| Crystal | Space group | Theory | N(E) within ~0.2 eV of EF [states/eV per atom] |
|---|---|---|---|
| PtIrGe₂ | P2₁/m | WC | 0.164 |